Computed values

Crystal & Symmetry & System & Functional & Density [g/cm³] & Cohesive energy [eV/atom] & States at Fermi level [per eV per atom] \\
\hline
Hf$_{32}$O & Pm$\bar{3}$m & non-spin-polarized & DFT (r2SCAN) & 13.28 & 6.42 & 1.132 \\
Ti$_2$Si$_3$ & Immm & - & DFT (r2SCAN) & 4.07 & 5.19 & 0.251 \\